Task: estimate the LAK on r2SCAN geometries result for an O atom (bonded to 1 In and 3 Zn; 3.35 Å from the defect) at interstitial H (charge +1; as a hydroxyl; nearest metals Zn at 2.4 Å, Zn at 2.5 Å, Zn at 2.7 Å, In at 2.8 Å and Zn at 3.0 Å) in amorphous In-Zn oxide (In:Zn = 1:3) (remark: such values missed their lab check; a learned potential made the glass).
Answer: ¹⁷O quadrupolar coupling constant C_Q -1.31 MHz

Q: What does PBEsol on rescaled r2SCAN geometries give for cleavage fracture on a (100) plane decorated with Be_Cu substitutional defects in Cu in Fm3̄m (Γ_Be = 3.92 nm⁻² (1 per 4 primitive 2D cells), cell charge q = 0, cleaved between atomic planes spaced by 1.79 Å) (remark: not checked against measurements)?
A: The W_sep(with Be) − W_sep(pure) per Be atom for rigid cleavage is 0.18 eV, the ideal cleavage strength (rigid separation, estimated at the opening where the r2SCAN stress peaks) is 25.0 GPa and the estimated change in peak cohesive stress (σ_max − σ_max,pure)/σ_max,pure at the r2SCAN peak-traction opening is 0.4 %.

Q: What does DD-r2SCAN + one-dimensional multiphonon theory with HSE06 coupling give for C on Si's site in β-Si3N4 in P63/m (net spin 1 μB at charge +1 and 0 μB at charge 0) (remark: one vibration describes it poorly; from an extrapolated curve; such values missed their lab check badly, and real capture can be far faster)?
A: The direct multiphonon-emission cross section for valence-band hole capture at room temperature, q = 0 is 7.4e-15 cm².

Task: estimate the DFT-PBEsol result for iron at an interstitial site (Feᵢ) in quartz-type GeO₂ (at the lowest point of the migration energy curve) (remark: not checked against measurements).
Answer: relaxation volume (charge state +3, electron reservoir at the VBM) -5.3 Å³ and relaxation volume ΔV_rel of the +3 charge state, Fermi energy at the conduction band edge 9.6 Å³